According to optB88-vdW, hexagonal Ca₂Zn₂GeSn in #187 has a D(E) averaged from about 0.2 eV below to about 0.2 eV above E_F of 0.169 states/eV per atom.